DFT results

crystal & symmetry & method & result \\
\hline
InNb2Ti & P4/mmm & r2SCAN & V_zz at the Ti nucleus -5.23 ×10²¹ V/m²; titanium electric field gradient (EFG) asymmetry parameter 0.00; magnitude of e²qQ/h at the Ti site 31.3 MHz; highest-frequency Ti NQR line 6.70 MHz; V_zz at the Nb nucleus 3.25 ×10²¹ V/m²; niobium electric field gradient (EFG) asymmetry parameter 0.51 \\
VCo5Ni6 & Immm & r2SCAN & V_zz at the V nucleus -0.42 ×10²¹ V/m²; vanadium electric field gradient (EFG) asymmetry parameter 0.48; magnitude of e²qQ/h at the V site 0.531 MHz; highest-frequency V NQR line 0.111 MHz \\